DFT results

1. HfNbC₂ (P4/mmm), neutral antisite Hf on the Nb sublattice, 32-atom cell: r²SCAN density of states within about 0.4 eV of the Fermi energy 0.241 states/eV per atom
2. CoNi₃Si₄ (Pm): GGA-PBEsol density of states within about 0.4 eV of the Fermi energy 0.285 states/eV per atom